| crystal | case | functional | remark | result |
|---|---|---|---|---|
| amorphous SiO2 film surface carrying 4.1 fluorine atoms per nm² | reaction Si* + F* + HBr(g) → SiBr* + HF(g) at a top Si atom (originally bonded to 3 O and 1 F), in-plane supercell area: 1.45 nm2 | r²SCAN+rVV10 | not checked against measurements; one patch of a glass that a learned potential made | reaction energy of the ligand's uptake 0.66 eV |
| amorphous InGaZnO4 (cooled at 3 K/ps) | Zn atom (bonded to 4 O; 3.77 Å from the defect) at interstitial H (charge -1; as H on metal; nearest metals Ga at 1.6 Å, In at 2.1 Å, Zn at 2.6 Å, Zn at 3.2 Å and Zn at 3.3 Å) | HSE06 on r²SCAN geometries | such values missed their lab check; a learned potential made the glass; usually not the lowest form at this charge; includes a lasting rearrangement of the glass | quadrupole coupling C_Q of ⁶⁷Zn 31.5 MHz |